Computed values

Calculations on CsRbSnBrI5 in Imm2, orthorhombic with PBEsol yield an atomic volume of 41.3 Å³/atom. Calculations on δ2-molybdenum mononitride with rSCAN yield a calculated bandgap energy of 0.00 eV. As measured, MoN (phase not stated) has a band gap of 0 eV (a metal, no gap). Calculations on 1T-SnSe2 in P-3m1 (+1.8% shear strain between [1-100] and [0001]) with LDA (remark: doubtful) yield a hole eff. mass (directional harmonic avg.) of 0.958 m₀. Calculations on ScInAl2N4 in P3m1, trigonal (-2.25% biaxial strain in the (11-20) plane) with PBE yield an ε(0) of 11.0. With r2SCAN, we obtain for Mg3Zn3Al4N8 in C2, monoclinic an atomic volume of 11.2 Å³/atom. With PBEsol, we obtain for RuBi2FeO6 in C2/m, monoclinic a formation energy of -1.03 eV atom⁻¹. Calculations on HfZrNbN3 in P3m1, trigonal with LAK yield a density of states within about 0.2 eV of the Fermi energy of 0.346 states/eV per atom. With PBE, we obtain for Ag2NiSn in Pmmn, orthorhombic (remark: doubtful: it includes the strain energy of another functional's geometry) a formation energy of 0.11 eV atom⁻¹. With rigid-ion Morse (force field), we obtain for Zn2ZrGeO6 in R3 a lowest zone-centre optic mode frequency (negative when imaginary) of 131.1 cm⁻¹. With PET-OMAD-S (machine-learned potential), we obtain for an ultrathin sheet of Sb2Se3 (antimony(III) selenide) a mean in-plane stiffness (2D Young's modulus) of 45.00 N/m. With SevenNet-0+D3(BJ) (machine-learned potential), we obtain for Sb4SeTe5 in P1, triclinic (+1% biaxial strain in the (010) plane, other dimensions held) an E(ε) − E(0) of 1.700 meV per atom and a mean in-plane stress (negative in compression) of 0.839 GPa. Calculations on NbW5IrPt in Pmm2 with vdW-DF-cx yield an atomic volume of 15.8 Å³/atom. Calculations on alpha-cristobalite silicon dioxide in P41212, tetragonal (at 3 GPa) with r2SCAN+rVV10 yield a lowest zone-centre optic mode frequency (negative when imaginary) of 86.29 cm⁻¹. With LDA, we obtain for W4S3Se5 in Pm, monoclinic (+2.4% shear strain between [010] and [001]) a calculated bandgap energy of 0.80 eV. With PBE, we obtain for delafossite YCuO2 in R-3m a lowest zone-centre optic mode frequency (negative when imaginary) of 120.9 cm⁻¹. Calculations on Li3LaBi2 in P-3m1, trigonal (+1% biaxial strain in the (0001) plane) with PET-OMat-S (machine-learned potential) yield an E(ε) − E(0) of 1.225 meV per atom and a mean in-plane stress (negative in compression) of 0.779 GPa.